Computed values

Calculations on the (100) surface of orthorhombic Ti5V in Amm2 with r2SCAN (remark: on the Ti side of (100), next to Ti) yield a r2SCAN CH4(g) dissociative chemisorption barrier of 0.357 eV, a dissociation barrier of adsorbed CH4 (r2SCAN) of 0.48 eV, a transition-state energy E_TS for dissociative adsorption of CH4 (r²SCAN) of 0.36 eV and a r2SCAN final-state (FS) energy of CH4 split into neighbouring adsorbates of -1.65 eV.

Calculations on the (112) surface of orthorhombic CuGeAsTe in I2_12_12_1 with r2SCAN (remark: on the AsTe side of (112), C next to As, H to As and Cu) yield a r2SCAN CH4(g) dissociative chemisorption barrier of 1.477 eV, a dissociation barrier of adsorbed CH4 (r2SCAN) of 1.53 eV, a transition-state energy E_TS for dissociative adsorption of CH4 (r²SCAN) of 1.48 eV and a r2SCAN final-state (FS) energy of CH4 split into neighbouring adsorbates of -0.11 eV.

Calculations on the (010) surface of monoclinic Cu2HgGeSe3S in Cm with r2SCAN (remark: on the CuSe side of (010), C next to Cu, H to Cu and Se) yield a r2SCAN CH4(g) dissociative chemisorption barrier of 1.687 eV, a dissociation barrier of adsorbed CH4 (r2SCAN) of 1.79 eV and a transition-state energy E_TS for dissociative adsorption of CH4 (r²SCAN) of 1.69 eV.

Calculations on the (0001) surface of CaZn5 in P6/mmm with r2SCAN (remark: on the CaZn2 side of (0001), C next to Ca, H to Ca and Zn) yield a r2SCAN CH4(g) dissociative chemisorption barrier of 1.855 eV, a dissociation barrier of adsorbed CH4 (r2SCAN) of 1.97 eV and a transition-state energy E_TS for dissociative adsorption of CH4 (r²SCAN) of 1.86 eV.

Calculations on the (0001) surface of hexagonal Ti5Ta in P-62m with r2SCAN (remark: on the Ti side of (0001), next to Ti) yield a r2SCAN CH4(g) dissociative chemisorption barrier of 0.177 eV, a dissociation barrier of adsorbed CH4 (r2SCAN) of 0.33 eV, a transition-state energy E_TS for dissociative adsorption of CH4 (r²SCAN) of 0.18 eV and a r2SCAN final-state (FS) energy of CH4 split into neighbouring adsorbates of -1.61 eV.

Calculations on the (110) surface of tetragonal TaPd in P4/nmm with r2SCAN (remark: on (110), next to Ta) yield a r2SCAN CH4(g) dissociative chemisorption barrier of 0.363 eV, a dissociation barrier of adsorbed CH4 (r2SCAN) of 0.49 eV, a transition-state energy E_TS for dissociative adsorption of CH4 (r²SCAN) of 0.36 eV and a r2SCAN final-state (FS) energy of CH4 split into neighbouring adsorbates of -1.24 eV.

Calculations on the (010) surface of orthorhombic SiTe in Cmc2_1 with r2SCAN (remark: on (010), nearest to Te) yield a r2SCAN CH4(g) dissociative chemisorption barrier of 3.682 eV and a transition-state energy E_TS for dissociative adsorption of CH4 (r²SCAN) of 3.68 eV.

With r2SCAN, we obtain for the (11-21) surface of PrHgTl in P-62m (remark: on the HgTl side of (11−21), C next to Pr, H to Pr and Tl) a r2SCAN CH4(g) dissociative chemisorption barrier of 1.12 eV, a dissociation barrier of adsorbed CH4 (r2SCAN) of 1.36 eV, a transition-state energy E_TS for dissociative adsorption of CH4 (r²SCAN) of 1.12 eV and a r2SCAN final-state (FS) energy of CH4 split into neighbouring adsorbates of 0.50 eV.

With r2SCAN, we obtain for the (110) surface of Li2O in Fm-3m (remark: on (110), C next to Li, H to O) a r2SCAN CH4(g) dissociative chemisorption barrier of 0.787 eV, a dissociation barrier of adsorbed CH4 (r2SCAN) of 0.91 eV, a transition-state energy E_TS for dissociative adsorption of CH4 (r²SCAN) of 0.79 eV and a r2SCAN final-state (FS) energy of CH4 split into neighbouring adsorbates of 0.75 eV.

Calculations on the (001) surface of MnGaAl in P4/nmm with r2SCAN (remark: on (001), C next to Al, H to Al and Ga) yield a r2SCAN CH4(g) dissociative chemisorption barrier of 1.123 eV and a transition-state energy E_TS for dissociative adsorption of CH4 (r²SCAN) of 1.12 eV.

With r2SCAN, we obtain for the (0001) surface of Y4As3 in R-3m (remark: on (0001), next to Y) a r2SCAN CH4(g) dissociative chemisorption barrier of 0.839 eV, a r2SCAN final-state (FS) energy of CH4 split into neighbouring adsorbates of -1.45 eV and a transition-state energy E_TS for dissociative adsorption of CH4 (r²SCAN) of 0.84 eV.

Calculations on the (010) surface of monoclinic Cu2ZnGeTe3S in Cm with r2SCAN (remark: on the ZnGeTeS side of (010), C next to Zn, H to Te and Zn) yield a r2SCAN CH4(g) dissociative chemisorption barrier of 1.862 eV, a dissociation barrier of adsorbed CH4 (r2SCAN) of 1.96 eV and a transition-state energy E_TS for dissociative adsorption of CH4 (r²SCAN) of 1.86 eV.

Calculations on the (100) surface of tetragonal Ta2MoIr in P4_2/mmc with r2SCAN (remark: on the Ta side of (100), next to Ta) yield a r2SCAN CH4(g) dissociative chemisorption barrier of 0.363 eV, a dissociation barrier of adsorbed CH4 (r2SCAN) of 0.52 eV and a transition-state energy E_TS for dissociative adsorption of CH4 (r²SCAN) of 0.36 eV.

With r2SCAN, we obtain for the (210) surface of YNiZn in Pnma (remark: on (210), C next to Y, H to Ni and Y) a r2SCAN CH4(g) dissociative chemisorption barrier of 0.749 eV, a dissociation barrier of adsorbed CH4 (r2SCAN) of 0.99 eV and a transition-state energy E_TS for dissociative adsorption of CH4 (r²SCAN) of 0.75 eV.

With r2SCAN, we obtain for the (11-20) surface of hexagonal LiLaTl in P-62m (remark: on the LiLa2 side of (11−20), C next to La, H to La and Tl) a r2SCAN CH4(g) dissociative chemisorption barrier of 0.784 eV, a dissociation barrier of adsorbed CH4 (r2SCAN) of 0.95 eV, a transition-state energy E_TS for dissociative adsorption of CH4 (r²SCAN) of 0.78 eV and a r2SCAN final-state (FS) energy of CH4 split into neighbouring adsorbates of -0.03 eV.

Calculations on the (10-11) surface of WC-type MoN in P-6m2 with r2SCAN (remark: on the Mo side of (10−11), next to Mo) yield a r2SCAN CH4(g) dissociative chemisorption barrier of 0.17 eV, a dissociation barrier of adsorbed CH4 (r2SCAN) of 0.40 eV, a transition-state energy E_TS for dissociative adsorption of CH4 (r²SCAN) of 0.17 eV and a r2SCAN final-state (FS) energy of CH4 split into neighbouring adsorbates of -1.07 eV.

With r2SCAN, we obtain for the (0001) surface of LaY in P63/mmc (remark: on the La side of (0001), next to La) a r2SCAN CH4(g) dissociative chemisorption barrier of 0.845 eV, a transition-state energy E_TS for dissociative adsorption of CH4 (r²SCAN) of 0.84 eV and a r2SCAN final-state (FS) energy of CH4 split into neighbouring adsorbates of -0.74 eV.

With r2SCAN, we obtain for the (113) surface of Fe5Ni7 in P4/mmm (remark: on (113), C next to Fe, H to Fe and Ni) a r2SCAN CH4(g) dissociative chemisorption barrier of 0.904 eV and a transition-state energy E_TS for dissociative adsorption of CH4 (r²SCAN) of 0.90 eV.

Calculations on the (011) surface of Tb3Cu4Sn2Ge2 in Immm with r2SCAN (remark: on (011), C next to Tb, H to Ge and Tb) yield a r2SCAN CH4(g) dissociative chemisorption barrier of 0.985 eV, a dissociation barrier of adsorbed CH4 (r2SCAN) of 1.29 eV, a transition-state energy E_TS for dissociative adsorption of CH4 (r²SCAN) of 0.99 eV and a r2SCAN final-state (FS) energy of CH4 split into neighbouring adsorbates of 0.61 eV.

Calculations on the (111) surface of Ni7Pt in Fm-3m with r2SCAN (remark: on the Ni side of (111), next to Ni) yield a r2SCAN CH4(g) dissociative chemisorption barrier of 0.704 eV, a r2SCAN final-state (FS) energy of CH4 split into neighbouring adsorbates of -0.13 eV and a transition-state energy E_TS for dissociative adsorption of CH4 (r²SCAN) of 0.70 eV.

With r2SCAN, we obtain for the (001) surface of BaOsB in P4/nmm (remark: on (001), next to Ba) a r2SCAN CH4(g) dissociative chemisorption barrier of 1.236 eV and a transition-state energy E_TS for dissociative adsorption of CH4 (r²SCAN) of 1.24 eV.

With r2SCAN, we obtain for the (001) surface of MoSi2-type FeAl2 (remark: on (001), next to Al) a r2SCAN CH4(g) dissociative chemisorption barrier of 1.406 eV, a r2SCAN final-state (FS) energy of CH4 split into neighbouring adsorbates of -0.11 eV and a transition-state energy E_TS for dissociative adsorption of CH4 (r²SCAN) of 1.41 eV.

Calculations on the (100) surface of orthorhombic TaNb in Cmmm with r2SCAN (remark: on (100), C next to Ta, H to Nb and Ta) yield a r2SCAN CH4(g) dissociative chemisorption barrier of 0.624 eV, a dissociation barrier of adsorbed CH4 (r2SCAN) of 0.74 eV and a transition-state energy E_TS for dissociative adsorption of CH4 (r²SCAN) of 0.62 eV.

Calculations on the (110) surface of orthorhombic Sc12Ni5Al in Immm with r2SCAN (remark: on (110), next to Sc) yield a r2SCAN CH4(g) dissociative chemisorption barrier of 0.422 eV, a dissociation barrier of adsorbed CH4 (r2SCAN) of 0.66 eV and a transition-state energy E_TS for dissociative adsorption of CH4 (r²SCAN) of 0.42 eV.

With r2SCAN, we obtain for the (110) surface of orthorhombic Tl5PbBi2 in Pbam (remark: on (110), C next to Tl, H to Bi) a r2SCAN CH4(g) dissociative chemisorption barrier of 2.55 eV, a r2SCAN final-state (FS) energy of CH4 split into neighbouring adsorbates of 2.12 eV and a transition-state energy E_TS for dissociative adsorption of CH4 (r²SCAN) of 2.55 eV.

Calculations on the (103) surface of tetragonal BaAgInSn2 in I-4m2 with r2SCAN (remark: on the In side of (103), C next to Ba, H to Ba and Sn) yield a r2SCAN CH4(g) dissociative chemisorption barrier of 2.039 eV, a dissociation barrier of adsorbed CH4 (r2SCAN) of 2.19 eV and a transition-state energy E_TS for dissociative adsorption of CH4 (r²SCAN) of 2.04 eV.

Calculations on the (111) surface of tetragonal MgZnGe in P4/nmm with r2SCAN (remark: on (111), C next to Mg, H to Ge and Mg) yield a r2SCAN CH4(g) dissociative chemisorption barrier of 1.728 eV, a dissociation barrier of adsorbed CH4 (r2SCAN) of 1.80 eV and a transition-state energy E_TS for dissociative adsorption of CH4 (r²SCAN) of 1.73 eV.

Calculations on the (211) surface of Cr3Si-type Nb3Pt with r2SCAN (remark: on (211), next to Nb) yield a r2SCAN CH4(g) dissociative chemisorption barrier of 0.096 eV, a dissociation barrier of adsorbed CH4 (r2SCAN) of 0.44 eV, a transition-state energy E_TS for dissociative adsorption of CH4 (r²SCAN) of 0.10 eV and a r2SCAN final-state (FS) energy of CH4 split into neighbouring adsorbates of -0.75 eV.

With r2SCAN, we obtain for the (100) surface of orthorhombic ScAlGe in Cmcm (remark: on (100), C next to Sc, H to Ge and Sc) a r2SCAN CH4(g) dissociative chemisorption barrier of 1.12 eV, a dissociation barrier of adsorbed CH4 (r2SCAN) of 1.34 eV and a transition-state energy E_TS for dissociative adsorption of CH4 (r²SCAN) of 1.12 eV.

With r2SCAN, we obtain for the (0001) surface of hexagonal LaScCu4 in P6/mmm (remark: on the La side of (0001), next to La) a r2SCAN CH4(g) dissociative chemisorption barrier of 0.95 eV, a r2SCAN final-state (FS) energy of CH4 split into neighbouring adsorbates of -0.80 eV and a transition-state energy E_TS for dissociative adsorption of CH4 (r²SCAN) of 0.95 eV.

Calculations on the (310) surface of tetragonal SrCu4Sn2 in I4/mcm with r2SCAN (remark: on (310), C next to Sr, H to Cu and Sr) yield a r2SCAN CH4(g) dissociative chemisorption barrier of 0.948 eV, a dissociation barrier of adsorbed CH4 (r2SCAN) of 1.19 eV and a transition-state energy E_TS for dissociative adsorption of CH4 (r²SCAN) of 0.95 eV.

Calculations on the (010) surface of MnP-type PtGe in Pnma with r2SCAN (remark: on (010), next to Pt) yield a r2SCAN CH4(g) dissociative chemisorption barrier of 1.453 eV, a dissociation barrier of adsorbed CH4 (r2SCAN) of 1.51 eV, a transition-state energy E_TS for dissociative adsorption of CH4 (r²SCAN) of 1.45 eV and a r2SCAN final-state (FS) energy of CH4 split into neighbouring adsorbates of 1.12 eV.